DFT results

Formula  Space group  System  Functional  Remark  Result
reaction IrCp(CO)2(g) + 5 NH3(g) → Ir(s) + 5 HCN(g) + 2 CO(g) + 15/2 H2(g)  -  -  RPBE//rev-vdW-DF2  this method missed its lab check, putting depositions too far uphill  electronic reaction energy 10.74 eV; reaction free energy with each gas at 1 bar (200 °C) 3.41 eV; reaction free energy with each gas at 1 bar (300 °C) 2.26 eV; reaction free energy with each gas at 1 bar (400 °C) 1.10 eV
CSi  P6_3mc, no. 186  silicon interstitial at the 90-degree Si-core basal-plane Shockley partial, 4H polytype, Burgers vector 1/3⟨1-100⟩, line along ⟨11-20⟩, glide plane (0001), core structure: glide set, with the double-period reconstruction, one defect per 12.3 Å of line  HSE06 on r2SCAN geometries  the same calculation in r2SCAN missed its lab check in Si  binding energy to the dislocation (positive if they attract, Fermi level 0.6 eV above the valence band) 3.56 eV; binding energy to the dislocation (positive if they attract, Fermi level 2.91 eV above the valence band) 5.26 eV
(100) crystal plane of beta-phase ZrF4, as a surface  -  ligand transfer F* + BCl3 → Cl* + BFCl2, which hands Cl to a top Zr atom (originally bonded to 6 F; already with 2 Cl in place of as many F), surface unit cell of 1.54 nm²  RPBE//r2SCAN+rVV10  not checked against measurements  adsorption energy before reaction (negative if bound) 0.51 eV; reaction energy (from the separated reactants to the adsorbed products, before desorption) 1.36 eV
In-Ga-Zn oxide (amorphous, 10:1:1 metal atomic ratio)  -  O atom (bonded to 2 In, 1 Ga and 1 Zn at 1.86 to 2.57 Å), quenched, defect-free, sample ID 1  r2SCAN meta-GGA  such values missed their lab check; a learned potential made the glass  quadrupole coupling C_Q of ¹⁷O 2.37 MHz; field-gradient asymmetry η 0.52
Al(110) + 1.1 Cl/nm² (adsorbed on the bare surface)  -  reaction 1/2 Cl2(g) → Cl(surface), surface unit cell of 0.90 nm²  RPBE//r2SCAN+rVV10  r2SCAN+rVV10 missed its lab check  mean reaction energy (from zero up to this coverage) -2.17 eV
elementary step RuHCl(CO)3* + H* → RuCl(CO)3* + H2* on Ru(0001)  -  -  RPBE//rev-vdW-DF2  this method puts whole depositions too far uphill; a ligand is bound by another atom than usual  reaction energy (each species adsorbed separately) 0.14 eV
bare tungsten(110)  -  reaction Mo(CO)6 → Mo(CO)5* + CO* at a full inhibitor layer of butylphosphonic acid (bound by BuPO3H2 → PC4H10O3* + ½ H2; 5.4 per nm²), less one molecule per cell,, 1.48 nm² surface unit cell, gas-phase pressure of 10 Pa  transition-state theory on optB88-vdW//r2SCAN+rVV10  not checked against measurements; a higher saddle may lie on the way; from a constrained structure, not a true saddle; the inhibitors move aside, over an unknown barrier; the reference layer relaxed to a lower form; with estimated vibrations  log10 of the rate constant of the reaction from the adsorbed state in s⁻¹ (250 °C) -18.1
gaseous OsO3  -  name: osmium trioxide  B2GP-PLYP-D3(BJ)//ωB97X-D3(BJ)  not checked against measurements; spin-contaminated  adiabatic ionization energy 11.38 eV
α-quartz O2Si  -  C atom occupying an O lattice site next to a Ga atom occupying a Si lattice site (C_O–Ga_Si), charge 0, spin 1/2, about C1 symmetry, nucleus: Ga with 2 O at 1.75 to 1.77 Å and 1 C at 1.89 Å, part of the defect, 1.89 Å from the atom with the most spin  DD-PBE0 on HSE06 geometries  the isotropic part lacks core polarization  isotropic ⁶⁹Ga hyperfine coupling a -272 MHz; axial ⁶⁹Ga hyperfine coupling b (A∥ = a + 2b) 6.05 MHz
In-Zn-O in the amorphous phase (In:Zn at. ratio 1:1)  -  O atom (bonded to 2 In and 2 Zn; 3.13 Å from the defect) at interstitial H (charge -1; as a hydroxyl; nearest metals Zn at 2.5 Å, Zn at 2.5 Å, Zn at 2.6 Å, In at 2.6 Å and In at 2.6 Å)  HSE06 on r2SCAN geometries  such values missed their lab check; a learned potential made the glass; metals trap two of the electrons, and in HSE06 such forms are almost never as stable as charge +1  quadrupole coupling C_Q of ¹⁷O -2.81 MHz
the gas-phase dissociative ionization e⁻ + CHBrI → CBrI + H⁺ + 2 e⁻  -  -  CCSD(T)//ωB97X-D3(BJ)  not checked against measurements  thermochemical threshold energy at 0 K 17.34 eV
elementary step O3* + * → O2* + O* on Ni(111)  -  -  rev-vdW-DF2  this method missed its lab check; a stray imaginary mode, so a lower structure may lie near; it probably has a faster way to split; no saddle, as the path falls straight to the products  energy of the proposed path's top above the adsorbed reactant 0.47 eV
Ga2O3  C2/m  β-gallia-type structure, axes b < c < a, β = 104°, in shear on (100) along [011], other stresses relaxed  RPBE  -  true shear stress (at 1.4% shear strain) 1.06 GPa; true shear stress (at 3.5% shear strain) 2.66 GPa; true shear stress (at 7% shear strain) 5.29 GPa; true shear stress (at 10.5% shear strain) 7.86 GPa; true shear stress (at 14% shear strain) 10.3 GPa; true shear stress (at 17.5% shear strain) 12.4 GPa
diamond cubic Si  Fd-3m  Al on Si's site next to Pt on Si's site, charge 0, spin 1/2, about C1 symmetry, nucleus: Pt with 3 Si at 2.34 to 2.35 Å and 1 Al at 2.44 Å, part of the defect, 2.35 Å from the atom with the most spin  PBEsol on HSE06 geometries  transition-metal guests' couplings missed their lab check; much of the isotropic part may be the PAW potential's error; the orbital term is left out, and may be large  isotropic ¹⁹⁵Pt hyperfine coupling a -88.2 MHz
vacuum-separated Hf0.5Zr0.5O2 (201) slab containing 3 cation planes and constructed from the antipolar orthorhombic structure (space group Pbca)  -  indexed with a = 10.0 Å, b = 5.2 Å, c = 5.1 Å, alternating Hf/Zr layers, no adsorbates  r2SCAN on r2SCAN+rVV10 geometries  not checked against measurements; the film left that phase as it relaxed, and what it became depends on the search  excess energy per surface area (mean of both faces, relative to the crystal) 1.460 J/m²; energy relative to the bulk monoclinic (P21/c) phase 1174.2 meV per cation; magnitude of the difference between its faces' vacuum levels 0.04 eV
the gas-phase dissociation InH3(PH3)⁺ (in loosely held pieces) → InH2(PH3)⁺ + H  -  -  ωB97M-V//ωB97X-D3(BJ)  not checked against measurements  dissociation energy at 0 K 1.48 eV
adlayer of CoCp on Si-terminated CoSi2(111)  -  1.12 nm² surface supercell  rev-vdW-DF2  -  work function (3.6 per nm²) 3.86 eV; mean Bader charge per adsorbate (3.6 per nm²) -0.21 e
Pca2₁ HfO2 with 6.25% Lu on cation sites, compensated by vacancies on 1.56% of O sites  -  no applied stress, one SQS realization with cell contents Hf30Lu2O63  r2SCAN+rVV10  not checked against measurements  mean optical permittivity 4.67
bixbyite In2O3  -  In vacancy next to a H interstitial defect (V_In–H_i), charge -2, C1 symmetry, local vibrational mode: the 2nd highest of 3, a bend or wag of H across its bond to O  HSE06 at r2SCAN's lattice  -  harmonic wavenumber 1012 cm-1
GaN (gallium nitride)  -  Be atom occupying a Ga lattice site next to an O atom occupying a N lattice site (Be_Ga–O_N), charge 0, C3v symmetry, local vibrational mode: the 2nd highest of 4, 2-fold degenerate, in a phonon gap  r2SCAN meta-GGA  -  share of the mode's kinetic energy (on the defect's O) 0.70; share of the mode's kinetic energy (on a Ga 1.96 Å from the defect's O, the highest in share of 3 such) 0.02; share of the mode's kinetic energy (on a Ga 1.96 Å from the defect's O, the 2nd highest in share of 3 such) 0.02; share of the mode's kinetic energy (on a Ga 1.96 Å from the defect's O, the 3rd highest in share of 3 such) 0.02; share of the mode's kinetic energy (on an N 1.73 Å from the defect's Be, the higher in share of 2 such) 0.02; share of the mode's kinetic energy (on an N 1.73 Å from the defect's Be, the lower in share of 2 such) 0.02
Σ9 (114)[1-10] symmetric tilt grain boundary in rock-salt TiC  -  -  r2SCAN meta-GGA  not checked against measurements  grain boundary energy 1.845 J/m²; excess volume per area 0.28 Å
Al3Sc intermetallic  Pm-3m, no. 221  (111) superlattice intrinsic stacking fault, R = 1/3[-1-12]  PBEsol on r2SCAN geometries  the same calculation in r2SCAN missed its lab check  fault energy 234 mJ/m²
TiSi2  Fddd  free-standing 0.44 nm diameter [010] nanowire, with a the shortest axis and c the longest, 9 atoms per repeat, as Ti3Si6  RPBE on rescaled r2SCAN geometries  not checked against measurements; partly reconstructed from the ideal cut  excess energy over the bulk crystal (0 K) 1.258 eV/atom; excess energy per nominal surface area (0 K) 1.56 J/m²
F_O defect in a-In-Ga-Zn-O with a cation ratio of In:Ga:Zn = 1:3:6  -  mean value over the sites  HSE06 (relaxed in HSE06)  a learned potential made the glass; not checked against measurements; some of its traps are shallow in r2SCAN, and may ionise in a larger cell  transition level below conduction band (+1/-1) -0.46 eV